Formula & Symmetry & System & experiment & Functional & Remark & Result \\
\hline
monoclinic MoSeTe & C2/m, No. 12 & - & - & HSE06 hybrid DFT & - & average DOS within approximately ±0.2 eV of the Fermi level 0.341 states/eV per atom \\
trigonal TcCs2F6 & P-3m1, No. 164 & - & - & revTPSS & doubtful: the average over energy may be far from the value at the Fermi level itself, and can even change the other way & average DOS within approximately ±0.2 eV of the Fermi level 1.822 states/eV per atom \\
rhombohedral NiCo6Fe2Y3 & R-3m, No. 166 & - & - & r2SCAN meta-GGA & - & lattice parameter a 5.063 angstrom; lattice constant c 24.04 angstrom; density 7.379 g/cm^3; mean distance to the closest neighbouring atom 2.543 angstrom \\
trigonal CrCl6 & P-31m, No. 162 & - & - & PBEsol+DMFT & - & maximum long-time d-shell magnetic moment in the paramagnetic phase 1.253 μ_B; instantaneous d-shell moment (maximum over sites) 2.336 μ_B; quasiparticle mass enhancement factor m*/mb 1.865 \\
Ni5Al6 & Immm & - & - & DFT-LDA & - & average DOS within approximately ±0.4 eV of the Fermi level 0.399 states/eV per atom \\
cubic Ga3U & Pm-3m, No. 221 & - & ordered moment = 0.8 μB (AuCu3 type, for U, neutron diffraction or Mössbauer) & DFT-LDA & - & average DOS within approximately ±0.4 eV of the Fermi level 1.319 states/eV per atom; largest local spin magnetic moment μ_spin 1.703 μ_B \\
TaNi3 & Pmmn & +2% uniaxial strain along [100] & - & HSE06 hybrid DFT & - & computed Eg 0.00 eV \\
tetragonal ZrBa2GeO6 & P4/mmm, No. 123 & - & - & revTPSS & - & median of the optical transition energies 8.737 eV \\
monoclinic CuYGeS3 & P2_1/m, No. 11 & - & - & GGA-PBEsol & - & E_f -1.03 eV/atom \\
trigonal ordered TiSe0.25Te1.75 & P3m1, No. 156 & - & - & vdW-DF2 & - & V/N 31.5 A^3/atom \\
rhombohedral AlMnSc2O6 & R3, No. 146 & - & - & AM05 & doubtful: it includes the strain energy of another functional's geometry & E_f -2.89 eV/atom \\
MnGeF4 & R-3m & - & - & rVV10 & - & polycrystalline shear modulus in the Voigt-Reuss-Hill approximation 22.86 GPa; E_Hill 63.63 GPa; largest local spin magnetic moment μ_spin 4.443 μ_B; isotropic Poisson ratio (VRH) 0.392 \\